First-principles data

PBEsol ΔSCF on r2SCAN+rVV10 geometries run on bare Cu(111) slab, As atom (bonded to 3 C, and to Cu of the surface) of intact adsorbed AsMe3, areal coverage of 1.14 per square nanometer (remark: its lab check passed, but had no case like this; its calibration, in a metal, may not carry over) finished: core-level As 3d5/2 binding energy (from the Fermi level, calibrated to one measured line) = 42.40 eV
PBEsol ΔSCF on r2SCAN+rVV10 geometries run on clean (110)-oriented InAs surface, surface As atom (bonded to H and 3 In; 0.4 Å below the adsorbate-free surface's top heavy atom) beside the adsorbed product of the step H2O → OH* + H* (H2O dissociates at a bond to H), areal coverage of 0.64 per square nanometer (remark: its lab check passed, but had no case like this; its calibration, in a metal, may not carry over; the product may have lower forms) finished: core-level As 3d5/2 binding energy (from the vacuum level of the adsorbate-free surface, calibrated to one measured line) = 45.97 eV